MACE-MPA-0 (machine-learned potential) gives AuInSb (R-3m) a bulk modulus of 63 GPa.

DFT-PBEsol gives rhombohedral Ga3AlZn2O8 (R-3m, rhombohedral) a bulk modulus of 190 GPa.

rev-vdW-DF2 gives monoclinic MgGeO3 (P2_1/m, monoclinic) a bulk modulus of 60 GPa. In experiments on MgGeO3 (ilmenite structure, R-3), the bulk modulus is 187 GPa (isothermal, pressure derivative assumed 4, static compression).

DFT-PBEsol gives cubic TlIrZrMg (F-43m, cubic) a bulk modulus of 138 GPa.

MACE-MPA-0 (machine-learned potential) predicts that rhombohedral MgK2RbCsAs2 (R3m, rhombohedral) has a bulk modulus of 13 GPa.

DFT-PBEsol gives SrScGa2 (Amm2) a bulk modulus of 41 GPa.

DFT-HSE06 predicts that tetragonal AlCoTi (I4mm, tetragonal) has a bulk modulus of 161 GPa.

DFT-PBEsol gives rhombohedral PdZr2N (R-3m, rhombohedral) a bulk modulus of 175 GPa.

PET-OMat-S (machine-learned potential) gives monoclinic Pd10TaZr (C2/m, monoclinic) a bulk modulus of 172 GPa.

DFT-PBEsol predicts that Sr2RuGa (R3m) has a bulk modulus of 26 GPa.

DFT-r2SCAN gives rock-salt CsBr (Fm-3m, cubic) a bulk modulus of 12 GPa. In experiments on CsBr (CsCl type, Pm-3m), the bulk modulus is 15.5 GPa.

DFT-PBEsol predicts that Al3NPAs (Imm2) has a bulk modulus of 102 GPa.

DFT-PBEsol predicts that HfNb3 (P4/mmm) has a bulk modulus of 160 GPa.

PET-MAD-S 1.6 (machine-learned potential) gives tetragonal AlZn2KS4 (I-42m, tetragonal) a bulk modulus of 49 GPa.

PET-MAD-S 1.6 (machine-learned potential) predicts that HgPdAu6 (I4/mmm) has a bulk modulus of 117 GPa.

DFT-PBEsol gives monoclinic ZnCd2MgO4 (Cm, monoclinic) a bulk modulus of 116 GPa.